{"compound": "4H-silicon carbide", "system": "scandium replacing silicon neighboring a carbon-site vacancy, most favourable atomic arrangement for each defect charge", "method": "HSE06", "remark": "not checked against measurements", "transition level above the valence band top at a hydrostatic volume change of -1.5% (+1/0) [eV]": 1.521, "transition level above the valence band top at a hydrostatic volume change of +1.5% (+1/0) [eV]": 1.528, "transition level above the valence band top at -2% biaxial strain in the (001) plane (+1/0) [eV]": 1.262, "transition level above the valence band top at +2% biaxial strain in the (001) plane (+1/0) [eV]": 1.604, "transition level above the valence band top at -1% strain under uniaxial stress along [100] in the most favourable orientation (+1/0) [eV]": 1.388, "transition level above the valence band top at +1% strain under uniaxial stress along [100] in the most favourable orientation (+1/0) [eV]": 1.507}